DFT results

the gas-phase reaction Pb(NMe2)2 → Pb(NMe2) + NMe2 was studied in PBE0-D3(BJ), where its Pb-N distance to the leaving ligand in the reactant equals 2.140 Å, its total Wiberg-Mayer bond order to the leaving ligand equals 0.97, its relaxed force constant of the bond that breaks equals 230 N/m, its Bader charge on the leaving ligand in the reactant equals -0.51 e and its electronic dissociation energy to unrelaxed fragments equals 218 kJ/mol.